DFT results

| crystal | space group | method | mean electron effective mass [m_e] |
|---|---|---|---|
| Ba1 Br8 Na2 Pu1 | P2/m | r2SCAN+rVV10 | 22.00 |
| O7 Sb1 Sc3 | Cmcm | r2SCAN | 1.70 |
| Ba2Cr2Ti4O13 | C2/m | r2SCAN+U | 6.80 |
| C8H12ClNO2 | Cc | r2SCAN+rVV10 | 5.90 |
| NaBa2IO6 | Fm-3m | r2SCAN | 0.53 |
| Br6 Ca1 Cd1 Rb2 | P2_1/c | r2SCAN+rVV10 | 0.48 |
| Hf1 N1 O3 Ta1 | P2_1 | r2SCAN | 1.70 |
| Ag1 P2 Rb5 | P6_3/mmc | r2SCAN+rVV10 | 0.27 |
| Co1 La1 Mn1 O6 Sr1 | Cm | r2SCAN+U | 9.50 |
| Cl1 La1 O4 Se1 | C2/m | r2SCAN | 2.00 |
| ordered Ba0.25Sr0.5Ca0.25S | P2/m | r2SCAN+rVV10 | 0.45 |
| As2 Pt1 | Pa-3 | r2SCAN | 0.13 |